First-principles data

La4RuBrCl3 (P-1)
functional: HSEsol
theoretical E_gap: 0.7 eV

ordered Rb1.5Li0.5BeF4 (P-3m1)
functional: evGW0
theoretical E_gap: 12.2 eV

LuNiB4 (Cmmm)
functional: DFT-PBE
theoretical E_gap: 0.0 eV

Cs2NiO3 (Immm)
functional: DFT-r2SCAN
theoretical E_gap: 0.0 eV

WOCl3 (P-42_1m)
functional: r²SCAN+U+rVV10
theoretical E_gap: 1.2 eV

Cu2BeS2 (P-4m2)
functional: DFT-HSE06
theoretical E_gap: 2.2 eV

CsMg4P3 (R-3m)
functional: HSEsol
theoretical E_gap: 1.8 eV

LiCa2Ga (Fm-3m)
functional: DFT-HSE06
theoretical E_gap: 0.0 eV

Fr2AuBr5 (P4/mmm)
functional: DFT-r2SCAN
theoretical E_gap: 0.0 eV

SrCeN2 (P4/mmm)
functional: DFT-r2SCAN
theoretical E_gap: 0.5 eV

KSmF4 (Pnma)
functional: r²SCAN0
remark: 4f levels left out
theoretical E_gap: 10.8 eV

GdMgPd2 (Fm-3m)
functional: DFT-r2SCAN
theoretical E_gap: 0.0 eV

Li11BiO8 (C2/m)
functional: an optimally tuned hybrid with spin-orbit coupling
theoretical E_gap: 4.8 eV

Li3BeO(PO4) (Pna2_1)
functional: DD-r²SCANH
theoretical E_gap: 9.9 eV

double perovskite Ba2FeWO6 (Fm-3m)
functional: r²SCAN+U
theoretical E_gap: 1.6 eV

AgAlSnS4 (Imma)
functional: DFT-HSE06
theoretical E_gap: 1.4 eV

Ti6SnBAs (P-6), no spin
functional: DFT-r2SCAN
theoretical E_gap: 0.0 eV

LiCrSiO4 (Cmcm)
functional: r²SCAN+U
theoretical E_gap: 2.8 eV

Tm2Ir3Cu (P6_3/mmc)
functional: DFT-r2SCAN
remark: 4f levels left out
theoretical E_gap: 0.0 eV

SrGd2Fe2O7 (P42/mnm)
functional: DFT-HSE06
theoretical E_gap: 3.9 eV

ordered CaMnSb0.5As1.5 (Imm2)
functional: r²SCAN+rVV10
theoretical E_gap: 0.1 eV

YPt2Si (Cmcm)
functional: DFT-r2SCAN
theoretical E_gap: 0.0 eV

NaTmO2 (R-3m)
functional: DFT-HSE06
remark: 4f levels left out
theoretical E_gap: 6.1 eV

EuCdSb2 (I4/mmm)
functional: r²SCAN+rVV10
theoretical E_gap: 0.0 eV

Cs2Zn3TeS3 (C2)
functional: DFT-HSE06
theoretical E_gap: 3.5 eV

Cr2Pt4Ge (I4/mmm)
functional: DFT-PBE
theoretical E_gap: 0.0 eV

Na4HgAs2 (R-3m)
functional: evGW0
theoretical E_gap: 1.9 eV

LuYAl2O6 (Pmn21)
functional: an optimally tuned hybrid with spin-orbit coupling
theoretical E_gap: 8.8 eV

IrSiS (Pc)
functional: DFT-HSE06
theoretical E_gap: 1.7 eV

(Br2)(Cl2)(ICl3) (P1)
functional: DD-r²SCANH with spin-orbit coupling
theoretical E_gap: 3.0 eV

EuAl2Se4 (Cccm)
functional: r²SCAN+rVV10
theoretical E_gap: 1.1 eV

Mg2H3(BH4) (C2)
functional: DFT-HSE06
theoretical E_gap: 4.5 eV